Simulation summary

[CCSD(T)//ωB97X-D3(BJ)] Ta(O)H → TaH + O (gas phase) (remark: not checked against measurements; includes a large, rough spin-orbit shift; a ground state's spin is unsure): bond dissociation energy at 0 K = 7.99 eV
[PBE0-D3(BJ)//ωB97X-D3(BJ)] gas-phase dissociation SnH2Et → SnH2 + C2H5 (remark: not checked against measurements): bond dissociation energy at 0 K = 1.56 eV
[B2GP-PLYP-D3(BJ)//ωB97X-D3(BJ)] gas-phase dissociation Zr(MeCp)2Me → Zr(MeCp)Me + MeCp (remark: not checked against measurements): bond dissociation energy at 0 K = 4.88 eV
[PBE0-D3(BJ)//ωB97X-D3(BJ)] gas-phase dissociation 1-C4H8 → CH3CHCHCH2 + H, parent molecule: 1-butene (remark: not checked against measurements): bond dissociation energy at 0 K = 3.34 eV
[B2GP-PLYP-D3(BJ)//ωB97X-D3(BJ)] gas-phase dissociation BHEt → BEt + H (remark: not checked against measurements): bond dissociation energy at 0 K = 3.26 eV
[B2GP-PLYP-D3(BJ)//ωB97X-D3(BJ)] MnBr(CO)4 → Mn(CO)4 + Br (gas phase) (remark: not checked against measurements; a ground state's spin is unsure; spin-contaminated): bond dissociation energy at 0 K = 3.49 eV
[B2GP-PLYP-D3(BJ)//ωB97X-D3(BJ)] gas-phase dissociation Mo(PhEt)(CO)2 → Mo(PhEt)(CO) + CO, PhEt: ethylbenzene (remark: not checked against measurements): bond dissociation energy at 0 K = 2.19 eV
[PBE0-D3(BJ)//ωB97X-D3(BJ)] vapor-phase SiF2(NH3) splitting into neutral SiF2 and NH3 fragments (remark: not checked against measurements): bond dissociation energy at 0 K = 0.73 eV
[PBE0-D3(BJ)//ωB97X-D3(BJ)] gas-phase dissociation AlH2(tBu) → AlH2 + tBu (remark: not checked against measurements): bond dissociation energy at 0 K = 2.68 eV
[B2GP-PLYP-D3(BJ)//ωB97X-D3(BJ)] the gas-phase dissociation WCl5(OiPr) → WCl5 + OiPr (remark: not checked against measurements): bond dissociation energy at 0 K = 3.29 eV
[B2GP-PLYP-D3(BJ)//ωB97X-D3(BJ)] the gas-phase dissociation Ru(Me-amd)(CO)2 → Ru(CO)2 + Me-amd, Me-amd: N,N'-dimethylacetamidinato (remark: not checked against measurements): bond dissociation energy at 0 K = 4.03 eV
[PBE0-D3(BJ)//ωB97X-D3(BJ)] GeHI → GeI + H (gas phase) (remark: not checked against measurements): bond dissociation energy at 0 K = 2.63 eV
[r²SCAN-D4//ωB97X-D3(BJ)] gas-phase dissociation ZnH(NEt2) → Zn(NEt2) + H (remark: not checked against measurements): bond dissociation energy at 0 K = 3.44 eV
[ωB97M-V//ωB97X-D3(BJ)] the gas-phase dissociation SiHFClI → SiHFCl + I (remark: not checked against measurements): bond dissociation energy at 0 K = 3.23 eV
[ωB97M-V//ωB97X-D3(BJ)] the gas-phase dissociation Rh(OAc)2 → Rh(OAc) + OAc (remark: not checked against measurements): bond dissociation energy at 0 K = 4.05 eV
[r²SCAN-D4//ωB97X-D3(BJ)] vapor-phase BCl2(OH2) splitting into neutral BCl2 and H2O fragments (remark: not checked against measurements): bond dissociation energy at 0 K = 0.36 eV
[ωB97M-V//ωB97X-D3(BJ)] gas-phase dissociation AlMe2(SiH3) → AlMe(SiH3) + CH3 (remark: not checked against measurements): bond dissociation energy at 0 K = 3.53 eV
[B2GP-PLYP-D3(BJ)//ωB97X-D3(BJ)] the gas-phase dissociation SiMe2Br2 → SiMe2Br + Br (remark: not checked against measurements): bond dissociation energy at 0 K = 4.11 eV
[ωB97M-V//ωB97X-D3(BJ)] vapor-phase Zn(NCO)2 splitting into neutral Zn(NCO) and NCO fragments (remark: not checked against measurements): bond dissociation energy at 0 K = 4.39 eV
[ωB97M-V//ωB97X-D3(BJ)] gas-phase dissociation tBuNHNH2 → CH3C(CH2)(CH3)NHNH2 + H, parent molecule: tert-butylhydrazine (remark: not checked against measurements): bond dissociation energy at 0 K = 4.32 eV
[ωB97M-V//ωB97X-D3(BJ)] gas-phase dissociation Y(EtCp)2 → Y(EtCp) + EtCp (remark: not checked against measurements; a ground state's spin is unsure): bond dissociation energy at 0 K = 4.07 eV
[r²SCAN-D4//ωB97X-D3(BJ)] gas-phase dissociation SnCl2(OMe2) → SnCl(OMe2) + Cl (remark: not checked against measurements): bond dissociation energy at 0 K = 4.14 eV
[ωB97M-V//ωB97X-D3(BJ)] RuClBr → RuBr + Cl (gas phase) (remark: not checked against measurements): bond dissociation energy at 0 K = 3.73 eV
[ωB97M-V//ωB97X-D3(BJ)] gas-phase dissociation As(OEt) → As + OEt (remark: not checked against measurements; a structure keeps a stray imaginary mode): bond dissociation energy at 0 K = 2.68 eV
[r²SCAN-D4//ωB97X-D3(BJ)] vapor-phase HfCl2(NH2)2 splitting into neutral HfCl2(NH2) and NH2 fragments (remark: not checked against measurements): bond dissociation energy at 0 K = 4.43 eV
[ωB97M-V//ωB97X-D3(BJ)] CoH2 → CoH + H (gas phase) (remark: not checked against measurements): bond dissociation energy at 0 K = 2.35 eV
[r²SCAN-D4//ωB97X-D3(BJ)] gas-phase dissociation SiMe2(OtBu) → SiMe(OtBu) + CH3 (remark: not checked against measurements): bond dissociation energy at 0 K = 2.32 eV
[r²SCAN-D4//ωB97X-D3(BJ)] the gas-phase dissociation CF3COMe → CH3C(O)CF2 + F, parent molecule: 1,1,1-trifluoroacetone (remark: not checked against measurements): bond dissociation energy at 0 K = 4.72 eV
[ωB97M-V//ωB97X-D3(BJ)] gas-phase dissociation SiH3(iPr-amd) → SiH3 + iPr-amd, iPr-amd: N,N'-diisopropylacetamidinato (remark: not checked against measurements): bond dissociation energy at 0 K = 3.93 eV
[PBE0-D3(BJ)//ωB97X-D3(BJ)] vapor-phase Fe(CO)4(PH3) splitting into neutral Fe(CO)4 and PH3 fragments (remark: not checked against measurements; the double hybrid and the other functionals disagree; a ground state's spin is unsure): bond dissociation energy at 0 K = 1.31 eV
[PBE0-D3(BJ)//ωB97X-D3(BJ)] the gas-phase dissociation HfEtCl → HfEt + Cl (remark: not checked against measurements; the spin-orbit correction may lower a closed shell slightly too much): bond dissociation energy at 0 K = 5.20 eV
[B2GP-PLYP-D3(BJ)//ωB97X-D3(BJ)] the gas-phase dissociation GaCl(NEt2) → GaCl + NEt2 (remark: not checked against measurements): bond dissociation energy at 0 K = 0.92 eV